Computed values

Q: What does r2SCAN+rVV10 give for a single Ta atom adsorbed at the B step edge (triangular microfacet) of Re(0001)?
A: The distance to the closest Re atom at the foot of the step is 2.50 Å, the QTAIM charge at the foot of the step is 0.75 e and the magnitude of the Hirshfeld-partitioned spin moment at the step foot is 0.00 Bohr magnetons.